## fivefold-coordinated site on GaF3(01-12), ligand transfer F* + B(CH3)3 → CH3* + BF(CH3)2, which hands CH3 to a top Ga atom (originally bonded to 5 F), in-plane supercell area: 2.01 nm2
r2SCAN+rVV10 results
r(C-Ga) at the TS, bond formed: 2.08 Å
r(B-F) at the TS, bond formed: 1.68 Å
r(B-C) at the TS, bond broken: 1.84 Å
ω_imag at the TS, lower bound on its absolute value: 306 cm^-1